Simulation summary

[r²SCAN+U] Cs1 Ni1 O2 [I-42d]: largest atomic moment = 1.79 μB, magnetisation = 0.00 T, lead of parallel spins over the best other order = -279 meV per magnetic atom
[r²SCAN] Cu1 Ni2 Si1 [P4/mmm], (102) surface, non-spin-polarized: work function = 4.98 eV
[r²SCAN] Al2 Mg1 O4 [P21/m]: formation energy = -3.19 eV per atom [experimental value: Al2 Mg1 O4 (spinel, Fd-3m): formation enthalpy = -2300.3 kJ/mol (298 K)]
[r²SCAN] Ag1 F6 H4 N1 Zn2 [Pmn21]: density = 4.70 g/cm³, energy above competing phases = 32 meV/atom, cohesive energy = 3.46 eV/atom
[r²SCAN] MnGa14SiAs16 [Cm], (110) surface: surface energy = 0.70 J/m²
[HSE] Bi1 Li1 Sr4 Te3 [P-3m1]: calculated band gap = 1.27 eV
[r²SCAN] Ge2 Ni2 Th1 [I4/mmm]: formation energy = -0.72 eV per atom
[r²SCAN] NiAs-type IrSn, (21-30) surface: work function = 4.63 eV
[HSE] ZnVO3 [P-1]: net magnetic moment = 0.20 μB per atom
[r²SCAN] PbB2O4 [P21/c]: bulk modulus = 101 GPa
[r²SCAN] Ca1 Hf3 N4 [P63/mmc]: volume = 12.2 Å³ per atom
[r²SCAN+rVV10] arsenopyrite-type IrN2: formation energy = 0.22 eV per atom
[r²SCAN] Ti3VO6 [Pc]: density = 4.70 g/cm³, energy above competing phases = 10 meV/atom, cohesive energy = 6.64 eV/atom, states at Fermi level = 0.21 per eV per atom
[r²SCAN] nickelphosphide (Ni3P), (110) surface, non-spin-polarized: surface energy = 1.44 J/m²
[r²SCAN+rVV10] Ba3 K1 Sb1 Te2 [Cc], (20-1) surface: surface energy = 0.55 J/m²
[r²SCAN] Be1 Ni4 Ta1 [R3m], (10-17) surface, non-spin-polarized: surface energy = 2.82 J/m²
[r²SCAN+rVV10] Ac2TeSe [P4/mmm]: largest atomic moment = 0.27 μB, magnetisation = 0.13 T, size of the spin polarisation at Fermi level = 2 %, lead of parallel spins over the best other order = 6 meV per magnetic atom
[r²SCAN] Al1 Re5 V3 W1 [I4/mmm], (112) surface: surface energy = 3.79 J/m²
[HSE] Ni4 O9 Ta2 [P-3c1]: calculated band gap = 4.67 eV
[r²SCAN] Zr7Sn16TcO47F [Cm]: density = 6.42 g/cm³, energy above competing phases = 125 meV/atom, cohesive energy = 5.53 eV/atom
[r²SCAN] Ni2 Pt1 [P2/m], (001) surface: adsorption energy of O by r2SCAN = 1.06 eV
[band alignment in G0W0 (on r²SCAN's bands)] Ac1 Na1 Te2 [R-3m], (0001) surface (remark: about 0.9 eV more on a face of like energy): ionisation energy by G0W0 = 4.94 eV, electron affinity by G0W0 at the most stable face = 2.17 eV
[r²SCAN+D4] Bi1 Br1 Cd1 O2 [P21/m]: formation energy = -1.31 eV per atom
[r²SCAN] ordered CuGa0.5Al0.5SeS [C2]: electronic permittivity by r2SCAN = 7.32